Calculated properties

Cu in Fm-3m, solute Zn on the (111) surface, unreconstructed Cu(557), A steps ({100} microfacets), 12.4 Å wide terraces, 1 Zn atom per 7.6 Å of step edge, with respect to Zn replacing a first-layer Cu atom in the middle of the terrace by r²SCAN+rVV10 on rescaled PBEsol geometries (remark: not checked against measurements) -> site energy E_site of an impurity substituting for a host Cu atom in the step-edge row -0.06 eV, substitutional site energy at a surface-layer Cu position at the step bottom 0.10 eV, site energy E_site as an adatom attached to the step edge (bulk reference for the extra host Cu atom) 0.13 eV, E_site (solute adatom on the terrace, μ_Cu = E_bulk per atom) 0.72 eV
CdSe in P63mc, Ag on Cd's site at the I2 stacking fault on (0001), charge -1, relative to its site in the bulk on the polar fault's lower-energy side by HSE06 on r²SCAN geometries (VASP) (remark: not checked against measurements; uncertain by about 0.01 eV from the potential step across the fault) -> relative energy of the site with local cubic stacking 0.4 Å from the fault midplane on the cation-face side 0.013 eV, relative defect energy ΔE at a cubic (k) site 3.1 Å from the fault mid-plane towards the anion-polar face 0.046 eV, segregation energy in a hexagonally stacked layer 4.0 Å from the fault centre towards the cation face -0.003 eV
SiC in F-43m, O on C's site at the intrinsic stacking fault on (111), net charge 0, measured from its energy on the bulk site by HSE06 on r²SCAN geometries (VASP) (remark: not checked against measurements; the charge may not stay on the guest; a lower structure may be missing) -> site energy at 0.3 Å from the fault center toward the anion face (hexagonal stacking) 0.550 eV, segregation energy in a hexagonally stacked layer 2.2 Å from the fault centre towards the cation face 0.503 eV, relative energy of the site with local cubic stacking 4.7 Å from the fault midplane on the cation-face side 0.177 eV